DFT results

Calculations on Sr2NiO2F2 (#139) with DFT (PBEsol) yield a DOS near EF (about ±0.2 eV) of 0.424 states/eV per atom, an electron spin polarization in an energy window around EF of -66.32 %, a Hill shear modulus of 47.66 GPa, an aggregate Young's modulus Y (VRH) of 123.8 GPa, an elastic constant C11 of 158.6 GPa and an elastic constant C12 of 105.4 GPa. With r2SCAN meta-GGA, we obtain for Sn2Si (C2/m) a calculated density of 4.986 g cm⁻³, a mean nearest-neighbour (NN) spacing of 2.565 Å and an average bond length from Sn to its 4 closest atoms of 2.754 Å. Calculations on Ga4AlAs3N2 (#5) (at a pressure of 16 GPa) with GLLB-SC yield a computed lowest direct band-gap energy E_dir of 1.735 eV. Calculations on AuIrS2 (#166) (at the lattice parameters of AgIrS2) with DFT-LDA yield a computed lowest direct band-gap energy E_dir of 1.224 eV. Calculations on BaS2O6 (#146) with SevenNet-0+D3(BJ) (machine-learned potential) yield a lowest Γ-point phonon frequency excluding acoustic modes (imaginary reported as negative) of 59.03 cm^-1. Calculations on In3AlP3Bi (R3m) with HSE06 hybrid DFT yield a computed lowest direct band-gap energy E_dir of 0.574 eV. With SG4, we obtain for Zr4CuGa (#97) a volume of 19.1 A^3/atom. With HSE06 hybrid DFT, we obtain for PbHg3SeTe3 (#160) (remark: doubtful: the gap is so narrow that the bands may be inverted) a directionally averaged hole effective mass (harmonic mean) of 0.235 mₑ. With r2SCAN meta-GGA, we obtain for TaNb2TiN4 (#156) a formation enthalpy of -1.40 eV atom⁻¹. With PET-OMat-S (machine-learned potential), we obtain for Mn2Co3Al (Cmmm) (remark: without LO-TO splitting) a highest phonon wavenumber at q = 0 (without LO–TO splitting) of 360 cm^-1. With r2SCAN meta-GGA, we obtain for nickel (Ni) (#223) (remark: without LO-TO splitting) a highest phonon wavenumber at q = 0 (without LO–TO splitting) of 362 cm^-1. Calculations on vacancy-ordered double perovskite cesium hexabromostannate with r2SCAN meta-GGA yield a computed lowest direct band-gap energy E_dir of 1.823 eV.